First-principles data

ZrZn4 [Imma] by r2SCAN meta-GGA => unscreened plasma frequency 3.86 eV, rms Fermi velocity ⟨v_F²⟩^(1/2) 4.80 ×10⁵ m/s, λ × ρ_0 17.8 ×10⁻¹⁶ Ω m², plasma frequency along the direction where it is lowest 3.55 eV, maximum plasma frequency 4.13 eV, resistivity–mean free path product along the best axis 17.2 ×10⁻¹⁶ Ω m²
PuRuSb [P-62m] by r2SCAN meta-GGA => unscreened plasma frequency 1.95 eV, rms Fermi velocity ⟨v_F²⟩^(1/2) 1.92 ×10⁵ m/s, λ × ρ_0 35.0 ×10⁻¹⁶ Ω m², plasma frequency along the direction where it is lowest 1.50 eV, maximum plasma frequency 2.14 eV, resistivity–mean free path product along the best axis 31.4 ×10⁻¹⁶ Ω m²